- trigonal magnesium palladium fluoride MgPdF$_{6}$ in P$\bar{3}$1c, CB electrons: HSE06 + spin-orbit coupling S at carrier concentration 1e+18 cm⁻³ and T = 900 K -866 uV/K, S at carrier concentration 1e+19 cm⁻³ and T = 900 K -668 uV/K, S at carrier concentration 1e+20 cm⁻³ and T = 900 K -469 uV/K, S at carrier concentration 1e+21 cm⁻³ and T = 900 K -272 uV/K
- monoclinic yttrium manganese telluride YMnTe$_{3}$ in P2$_{1}$/m, evaluated at temperature T = 300 K: r2SCAN+rVV10 (remark: metallic, and in good metals electrons carry most of the heat; the lattice part leaves out scattering by electrons, so may be too high) lattice thermal conductivity κ$_{L}$ in the a direction 0.99 W/mK, lattice thermal conductivity κ$_{l}$ in the b direction 1.8 W/mK, c-axis lattice thermal conductivity 1.5 W/mK